Simulation summary

Tl2MnF5 (P4/mmm); r²SCAN+U; distance to the next valence band of its spin: 0.92 eV
Li2NpO3 (Cmmm); r2SCAN; distance to the next valence band of its spin: 0.00 eV
RaCuCmO2(BO3) (P4bm); r2SCAN; distance to the next valence band of its spin: 0.33 eV
Rb3PtO2 (Pnnm); r²SCAN+rVV10; distance to the next valence band of its spin: 0.00 eV
C5H11MnNO6 (Cc); r²SCAN+U+rVV10; distance to the next valence band of its spin: 0.06 eV
CuMgF5 (P21/c); r2SCAN; distance to the next valence band of its spin: 0.00 eV
K3CeAc2S6 (C2/m); r²SCAN+rVV10; distance to the next valence band of its spin: 2.04 eV; distance to the valence top of the other spin: 2.02 eV
NiMn2O4 (Fdd2); r²SCAN+U; distance to the next valence band of its spin: 0.18 eV
LiUI4 (C2/m); r²SCAN+rVV10; distance to the next valence band of its spin: 0.00 eV
PbV2Cl6 (P-31m); r²SCAN+U+rVV10; distance to the next valence band of its spin: 0.01 eV
manganese(IV) fluoride (MnF4) (C2/c); r²SCAN+U+rVV10; distance to the next valence band of its spin: 0.00 eV
ferric metaphosphate (FeP3O9) (P-1); r²SCAN+U; distance to the next valence band of its spin: 0.00 eV